Computed values

Co2 Rh1 Sc3 (space group P4/mmm), (101) slab, film thickness 5.9 Å by MACE-MPA-0 (machine-learned potential) => γ_surf 1.92 J m-2
Ag2CdSnS2Se2 (space group P1) by TPSSh => theoretical energy gap 0.87 eV